- *MoO(CH3)Cl2 → *Mo(CH3)Cl2 + *O over Mo(110): harmonic transition-state theory on rev-vdW-DF2 (remark: this method missed its lab check on barriers; an earlier saddle may be higher; further bonds break past the saddle) base-10 logarithm of the per-site reverse rate constant in s⁻¹ at 300 °C and unit coverages 8.8